We ran LDA on the (11-20) surface of GaAl2Sb3 in P3m1 (6.6 Å film) and found that its E_vac − E_VBM is 4.89 eV.